DFT results

1. Zn(C2H5)2 adsorbed on Ru(0001) with a precoverage of 4.9 C2H5 nm⁻², surface cell area 1.02 nm²: rev-vdW-DF2 (remark: this method missed its lab check on clean surfaces; an adsorbed state may be short-lived; the layer has a lower arrangement that the search missed; the search may have missed a lower arrangement of the layer) adsorption energy (negative if bound) -1.00 eV
2. MoO2(acetylacetonate)2 adsorbed on Mo(321) with an H precoverage of 7.8 nm⁻², 1.67 nm² cell, acac: acetylacetonate: RPBE//rev-vdW-DF2 (remark: the same calculation in rev-vdW-DF2 missed its lab check on clean surfaces) adsorption energy (negative if bound) -2.39 eV
3. CHCCCH adsorbed on Ir(100): rev-vdW-DF2 (remark: this method missed its lab check) adsorption energy (negative if bound) -5.17 eV, formation energy (against CH4(g) and H2(g)) 3.68 eV